Computed values

Ta2CN (space group P-6m2, hexagonal), (11-20) surface, 8.9 Å thin film by BEEF-vdW => density of electronic states g(E) within roughly 0.2 eV on either side of the Fermi level 0.491 states/eV per atom
SrPt2In3 (space group Cmcm, orthorhombic), (110) surface, 20.2 Å thin film by r2SCAN+SOC (remark: doubtful) => density of electronic states g(E) within roughly 0.2 eV on either side of the Fermi level 0.380 states/eV per atom
LaZrTe3 (space group C2/m, monoclinic), (001) surface, 9.4 Å thin film by PBEsol => density of electronic states g(E) within roughly 0.2 eV on either side of the Fermi level 0.571 states/eV per atom
Ni4CuAl5 (space group P4/mmm) by HSE12 => density of electronic states g(E) within roughly 0.2 eV on either side of the Fermi level 0.249 states/eV per atom
Ni3Sn4 (space group R-3m, rhombohedral), (0001) surface, 8.7 Å thin film by PBEsol => density of electronic states g(E) within roughly 0.2 eV on either side of the Fermi level 0.598 states/eV per atom
V4WRu (space group P4/mmm, tetragonal), (101) surface, 11.3 Å thin film by r2SCAN+SOC => density of electronic states g(E) within roughly 0.2 eV on either side of the Fermi level 0.793 states/eV per atom
SnAsTe3 (space group R3m), sheet, 3 layers by rVV10 => density of electronic states g(E) within roughly 0.2 eV on either side of the Fermi level 0.563 states/eV per atom
Fe2Pt3Ni (space group P4/mmm, tetragonal), (110) surface, 5.7 Å thin film by PBEsol => density of electronic states g(E) within roughly 0.2 eV on either side of the Fermi level 1.349 states/eV per atom, spin polarization P close to the Fermi level -38.94 %, largest atomic spin magnetic moment 3.202 μB
Ta2VRu5 (space group Pbam), (100) surface, 8.0 Å film by PBEsol => density of electronic states g(E) within roughly 0.2 eV on either side of the Fermi level 0.875 states/eV per atom
FeCo6Pd (space group P3m1, trigonal), (11-20) surface, 6.3 Å thin film by HSE06 (remark: doubtful: the run may have ended in a false, metastable or unconverged electronic or spin state) => density of electronic states g(E) within roughly 0.2 eV on either side of the Fermi level 0.204 states/eV per atom, spin polarization P close to the Fermi level -1.46 %
SrLa4Se5 (space group I4/mmm), (001) surface, 15.1 Å film by HSE06 => density of electronic states g(E) within roughly 0.2 eV on either side of the Fermi level 0.333 states/eV per atom
TiTa2WN4 (space group P3m1, trigonal), (11-20) surface, 4.3 Å thin film by r2SCAN => density of electronic states g(E) within roughly 0.2 eV on either side of the Fermi level 0.786 states/eV per atom
WMoGe4 (space group Cmmm, orthorhombic), (010) surface, 4.1 Å thin film by LDA => density of electronic states g(E) within roughly 0.2 eV on either side of the Fermi level 1.211 states/eV per atom
Ti2WRh (space group P4/mmm, tetragonal), (110) surface, 4.4 Å thin film by r2SCAN+rVV10 => density of electronic states g(E) within roughly 0.2 eV on either side of the Fermi level 1.360 states/eV per atom
AgCuS6 (space group C2/m), sheet, 1 layer by r2SCAN+D4 => density of electronic states g(E) within roughly 0.2 eV on either side of the Fermi level 0.339 states/eV per atom
Ta3MoGa2C2 (space group P3m1, trigonal), (11-20) surface, 4.6 Å thin film by vdW-DF3-opt1 => density of electronic states g(E) within roughly 0.2 eV on either side of the Fermi level 0.571 states/eV per atom